Task: estimate the r2SCAN meta-GGA result for a Zn atom (bonded to 5 O; to 6 O without the defect; 3.98 Å from the defect) at interstitial H (charge -1; as H on metal; nearest metals Zn at 1.7 Å, In at 1.9 Å, Zn at 2.6 Å, Ga at 2.8 Å and Ga at 3.0 Å) in melt-quenched amorphous InGaZnO4 (quench rate 270 K/ps) (remark: not checked against measurements; a learned potential made the glass; usually not the lowest form at this charge; without the cell's charged background, about 0.2 eV higher per unit of positive charge; with the core hole its sign may differ).
Answer: initial-state chemical shift of the Zn 1s binding energy from its mean in the defect-free film -0.16 eV and initial-state zinc 1s core-electron binding energy minus that of the same atom without the defect -0.12 eV